First-principles data

## cubic scandium(III) oxide, Cl_i migration, path: the lowest for long-range travel, charge +1
DFT-HSE06 results
remark: a rival form or path lies close; not checked against measurements
volume of migration, defined as +∂Em/∂p: -4.2 Å3
rate of change of the diffusion barrier with equibiaxial tensile strain in the (001) plane, lowest value over orientations: -28 meV/%
rate of change of the diffusion barrier with equibiaxial tensile strain in the (001) plane, highest value over orientations: 165 meV/%
minimum strain derivative of the migration barrier over orientations, uniaxial stress along [110] (tensile strain positive): -124 meV/%
highest change in migration barrier per unit tensile strain over all orientations, uniaxial stress along [110]: 103 meV/%